{"formula": "the aqueous conversion of [Mg(C2H4NO2)(OH)(H2O)3] (octahedral, singlet, ligand bound by 1 amine N and 1 carboxyl O) to [Mg(C2H4NO2)(OH)(H2O)4] (octahedral, singlet, ligand bound by 1 carboxyl O)", "case": "balanced by liquid water; ligand, in any protonation state: glycinate", "xc": "PBE0-D3(BJ)/SMD//B3LYP-D4 with no outer waters", "remark": "not checked against measurements", "change in standard Gibbs free energy at 25 °C [kJ/mol]": 18.0}
{"formula": "aqueous conversion of [Cu(C5H7O2)2(H2O)2] (octahedral, doublet, ligand bound by 4 carbonyl O) to [Cu(C5H7O2)2(H2O)] (square pyramidal, doublet, ligand bound by 4 carbonyl O)", "case": "balanced by liquid water; ligand, in any protonation state: acetylacetonate", "xc": "ωB97M-V/SMD//B3LYP-D4 with no outer waters", "remark": "not checked against measurements", "change in standard Gibbs free energy at 25 °C [kJ/mol]": -6.9}
{"formula": "aqueous conversion of [Ti(H2PO4)2(OH)3(H2O)]⁻ (octahedral, singlet, ligand bound by 2 phosphoryl O, protonated at phosphoryl O ×4) to [Ti(HPO4)2(OH)(H2O)2]⁻ (octahedral, singlet, ligand bound by 3 phosphoryl O, protonated at phosphoryl O ×2)", "case": "balanced by liquid water; ligand, in any protonation state: phosphate", "xc": "PBE0-D3(BJ)/SMD//B3LYP-D4 with no outer waters", "remark": "not checked against measurements", "change in standard Gibbs free energy at 25 °C [kJ/mol]": 3.6}
{"formula": "aqueous conversion of [Co(C6H6NO6)(H2O)2]⁻ (distorted octahedral, quartet, ligand bound by 1 amine N and 3 carboxyl O) to [Co(C6H6NO6)(H2O)]⁻ (trigonal bipyramidal, quartet, ligand bound by 1 amine N and 3 carboxyl O)", "case": "balanced by liquid water; ligand, in any protonation state: nitrilotriacetate", "xc": "r2SCAN-D4/SMD//B3LYP-D4 with no outer waters", "remark": "not checked against measurements", "change in standard Gibbs free energy at 25 °C [kJ/mol]": -6.5}
{"formula": "the aqueous conversion of [Hf(C4H3O6)(H2O)5]⁺ (dodecahedral, singlet, ligand bound by 1 alcohol O and 2 carboxyl O, protonated at alcohol O) to [Hf(C4H3O6)(H2O)4]⁺ (capped octahedral, singlet, ligand bound by 1 alcohol O and 2 carboxyl O, protonated at alcohol O)", "case": "balanced by liquid water; ligand, in any protonation state: L-tartrate", "xc": "LC-ωPBE-D3(BJ)/SMD//B3LYP-D4 with no outer waters", "remark": "not checked against measurements", "change in standard Gibbs free energy at 25 °C [kJ/mol]": -2.0}
{"formula": "aqueous conversion of [Ag(C2H3O2)(OH)]⁻ (linear, singlet, ligand bound by 1 carboxyl O) to [Ag(C2H3O2)(OH)(H2O)]⁻ (T-shaped, singlet, ligand bound by 1 carboxyl O)", "case": "balanced by liquid water; ligand, in any protonation state: acetate", "xc": "r2SCAN-D4/SMD//B3LYP-D4 with no outer waters", "remark": "not checked against measurements", "change in standard Gibbs free energy at 25 °C [kJ/mol]": 22.7}
{"formula": "aqueous conversion of [Cr(C2H6NO)(H2O)4]²⁺ (octahedral, quartet, ligand bound by 1 alcohol O and 1 amine N) to [Cr(C2H7NO)(OH)(H2O)3]²⁺ (octahedral, quartet, ligand bound by 1 alcohol OH and 1 amine N, protonated at coordinated alcohol O)", "case": "balanced by liquid water; ligand, in any protonation state: ethanolamine", "xc": "PBE0-D3(BJ)/SMD//B3LYP-D4 with no outer waters", "remark": "not checked against measurements", "change in standard Gibbs free energy at 25 °C [kJ/mol]": 7.1}
{"formula": "aqueous conversion of [Ce(C2H7O7P2)(H2O)6]²⁺ (square antiprismatic, doublet, ligand bound by 2 phosphoryl O, protonated at alcohol O and phosphoryl O ×3) to [Ce(C2H7O7P2)(H2O)5]²⁺ (capped trigonal prismatic, doublet, ligand bound by 2 phosphoryl O, protonated at alcohol O and phosphoryl O ×3)", "case": "balanced by liquid water; ligand, in any protonation state: 1-hydroxyethane-1,1-diphosphonate", "xc": "PBE0-D3(BJ)/SMD//B3LYP-D4 with no outer waters", "remark": "not checked against measurements", "change in standard Gibbs free energy at 25 °C [kJ/mol]": 2.8}
{"formula": "aqueous conversion of [AsO2(C3H2O4)(OH)]²⁻ (tetrahedral, singlet, ligand bound by 1 carboxyl O) to [As(C3H2O4)(OH)5]²⁻ (octahedral, singlet, ligand bound by 1 carboxyl O)", "case": "balanced by liquid water; ligand, in any protonation state: malonate", "xc": "ωB97M-V/SMD//B3LYP-D4 with 12 explicit outer waters and a learned potential's vibrations", "remark": "not checked against measurements; unsure by about 10 kJ/mol", "change in standard Gibbs free energy at 25 °C [kJ/mol]": 21.0}
{"formula": "aqueous conversion of [Sc(C2HO4)(H2O)5]²⁺ (distorted pentagonal bipyramidal, singlet, ligand bound by 2 carboxyl O, protonated at carboxyl O) to [Sc(C2HO4)(H2O)6]²⁺ (square antiprismatic, singlet, ligand bound by 2 carboxyl O, protonated at carboxyl O)", "case": "balanced by liquid water; ligand, in any protonation state: oxalate", "xc": "LC-ωPBE-D3(BJ)/SMD//B3LYP-D4 with no outer waters", "remark": "not checked against measurements", "change in standard Gibbs free energy at 25 °C [kJ/mol]": 16.4}
{"formula": "aqueous conversion of [Te(C4H3O6)(OH)4]⁻ (octahedral, singlet, ligand bound by 2 alcohol O, protonated at carboxyl O) to [Te(C4H3O6)(OH)4]⁻ (octahedral, singlet, ligand bound by 1 alcohol O and 1 carboxyl O, protonated at alcohol O)", "case": "ligand, in any protonation state: L-tartrate", "xc": "PBE0-D3(BJ)/SMD//B3LYP-D4 with no outer waters", "remark": "not checked against measurements", "change in standard Gibbs free energy at 25 °C [kJ/mol]": 2.7}
{"formula": "aqueous conversion of [Ni(C2H3O2)3(H2O)3]⁻ (octahedral, triplet, ligand bound by 3 carboxyl O) to [Ni(C2H3O2)3(H2O)2]⁻ (octahedral, triplet, ligand bound by 4 carboxyl O)", "case": "balanced by liquid water; ligand, in any protonation state: acetate", "xc": "ωB97M-V/SMD//B3LYP-D4 with no outer waters", "remark": "not checked against measurements", "change in standard Gibbs free energy at 25 °C [kJ/mol]": -2.6}
{"formula": "aqueous conversion of [Ga(C2H3O2)3(H2O)3] (octahedral, singlet, ligand bound by 3 carboxyl O) to [Ga(C2H3O2)3(H2O)2] (octahedral, singlet, ligand bound by 4 carboxyl O)", "case": "balanced by liquid water; ligand, in any protonation state: acetate", "xc": "LC-ωPBE-D3(BJ)/SMD//B3LYP-D4 with no outer waters", "remark": "not checked against measurements", "change in standard Gibbs free energy at 25 °C [kJ/mol]": -4.5}
{"formula": "the aqueous conversion of [Hf(C2O4)2(OH)2(H2O)]²⁻ (pentagonal bipyramidal, singlet, ligand bound by 4 carboxyl O) to [Hf(C2O4)2(OH)2]²⁻ (octahedral, singlet, ligand bound by 4 carboxyl O)", "case": "balanced by liquid water; ligand, in any protonation state: oxalate", "xc": "LC-ωPBE-D3(BJ)/SMD//B3LYP-D4 with no outer waters", "remark": "not checked against measurements", "change in standard Gibbs free energy at 25 °C [kJ/mol]": -7.3}
{"formula": "the aqueous conversion of [In(C5H7O2)2(H2O)2]⁺ (octahedral, singlet, ligand bound by 4 carbonyl O) to [In(C5H7O2)2(H2O)3]⁺ (capped trigonal prismatic, singlet, ligand bound by 4 carbonyl O)", "case": "balanced by liquid water; ligand, in any protonation state: acetylacetonate", "xc": "LC-ωPBE-D3(BJ)/SMD//B3LYP-D4 with no outer waters", "remark": "not checked against measurements", "change in standard Gibbs free energy at 25 °C [kJ/mol]": 27.0}
{"formula": "aqueous conversion of [Bi(CH3N5)2(OH)2(H2O)]⁺ (roughly square pyramidal, singlet, ligand bound by 2 ring N, protonated at ring N ×2) to [Bi(CH3N5)2(OH)2]⁺ (seesaw, singlet, ligand bound by 2 ring N, protonated at ring N ×2)", "case": "balanced by liquid water; ligand, in any protonation state: 5-aminotetrazolate", "xc": "r2SCAN-D4/SMD//B3LYP-D4 with no outer waters", "remark": "not checked against measurements", "change in standard Gibbs free energy at 25 °C [kJ/mol]": -5.0}
{"formula": "aqueous conversion of [Sn(C6H4O7)(H2O)]²⁻ (seesaw, singlet, ligand bound by 1 alcohol O and 2 carboxyl O) to [Sn(C6H5O7)(OH)]²⁻ (seesaw, singlet, ligand bound by 1 alcohol OH and 2 carboxyl O, protonated at coordinated alcohol O)", "case": "balanced by liquid water; ligand, in any protonation state: citrate", "xc": "ωB97M-V/SMD//B3LYP-D4 with 12 explicit outer waters and a learned potential's vibrations", "remark": "not checked against measurements; unsure by about 10 kJ/mol", "change in standard Gibbs free energy at 25 °C [kJ/mol]": 40.0}
{"formula": "aqueous conversion of [Ni(NH2OH)(OH)(H2O)4]⁺ (octahedral, triplet, ligand bound by 1 amine N, protonated at O on N) to [Ni(NH2O)(H2O)5]⁺ (octahedral, triplet, ligand bound by 1 amine N)", "case": "balanced by liquid water; ligand, in any protonation state: hydroxylamine", "xc": "PBE0-D3(BJ)/SMD//B3LYP-D4 with no outer waters", "remark": "not checked against measurements", "change in standard Gibbs free energy at 25 °C [kJ/mol]": 25.2}
{"formula": "aqueous conversion of [Hf(C4H2O4)(OH)2(H2O)5] (dodecahedral, singlet, ligand bound by 1 carboxyl O) to [Hf(C4H2O4)(OH)2(H2O)2] (octahedral, singlet, ligand bound by 2 carboxyl O)", "case": "balanced by liquid water; ligand, in any protonation state: maleate", "xc": "LC-ωPBE-D3(BJ)/SMD//B3LYP-D4 with no outer waters", "remark": "not checked against measurements", "change in standard Gibbs free energy at 25 °C [kJ/mol]": -51.5}
{"formula": "aqueous conversion of [ReO3(C3H3O4)(H2O)2] (distorted octahedral, singlet, ligand bound by 1 carboxyl O, protonated at carboxyl O) to [ReO3(C3H3O4)(H2O)] (octahedral, singlet, ligand bound by 2 carboxyl O, protonated at carboxyl O)", "case": "balanced by liquid water; ligand, in any protonation state: malonate", "xc": "ωB97M-V/SMD//B3LYP-D4 with no outer waters", "remark": "not checked against measurements", "change in standard Gibbs free energy at 25 °C [kJ/mol]": -7.6}
{"formula": "aqueous conversion of [Mg(C4H5O6)(H2O)5]⁺ (octahedral, singlet, ligand bound by 1 carboxyl O, protonated at alcohol O ×2 and carboxyl O) to [Mg(C4H5O6)(H2O)3]⁺ (octahedral, singlet, ligand bound by 1 alcohol OH and 2 carboxyl O, protonated at alcohol O, carboxyl O and coordinated alcohol O)", "case": "balanced by liquid water; ligand, in any protonation state: L-tartrate", "xc": "ωB97M-V/SMD//B3LYP-D4 with no outer waters", "remark": "not checked against measurements", "change in standard Gibbs free energy at 25 °C [kJ/mol]": 0.1}
{"formula": "aqueous conversion of [Ca(C2H7O7P2)(H2O)5]⁺ (capped trigonal prismatic, singlet, ligand bound by 2 phosphoryl O, protonated at alcohol O and phosphoryl O ×3) to [Ca(C2H7O7P2)(H2O)7]⁺ (square antiprismatic, singlet, ligand bound by 1 phosphoryl O, protonated at alcohol O and phosphoryl O ×3)", "case": "balanced by liquid water; ligand, in any protonation state: 1-hydroxyethane-1,1-diphosphonate", "xc": "ωB97M-V/SMD//B3LYP-D4 with 12 explicit outer waters and a learned potential's vibrations", "remark": "not checked against measurements; unsure by about 10 kJ/mol", "change in standard Gibbs free energy at 25 °C [kJ/mol]": 8.0}
{"formula": "aqueous conversion of [Cd(C6H6O7)(H2O)3] (distorted octahedral, singlet, ligand bound by 1 alcohol OH and 2 carboxyl O, protonated at carboxyl O and coordinated alcohol O) to [Cd(C6H6O7)(H2O)5] (octahedral, singlet, ligand bound by 1 carboxyl O, protonated at alcohol O and carboxyl O)", "case": "balanced by liquid water; ligand, in any protonation state: citrate", "xc": "r2SCAN-D4/SMD//B3LYP-D4 with no outer waters", "remark": "not checked against measurements", "change in standard Gibbs free energy at 25 °C [kJ/mol]": 12.1}
{"formula": "aqueous conversion of [Fe(C2H7NO)2(H2O)2]²⁺ (octahedral, quintet, ligand bound by 2 alcohol OH and 2 amine N, protonated at coordinated alcohol O ×2) to [Fe(C2H7NO)2(H2O)3]²⁺ (octahedral, quintet, ligand bound by 1 alcohol OH and 2 amine N, protonated at alcohol O and coordinated alcohol O)", "case": "balanced by liquid water; ligand, in any protonation state: ethanolamine", "xc": "LC-ωPBE-D3(BJ)/SMD//B3LYP-D4 with no outer waters", "remark": "not checked against measurements", "change in standard Gibbs free energy at 25 °C [kJ/mol]": 22.9}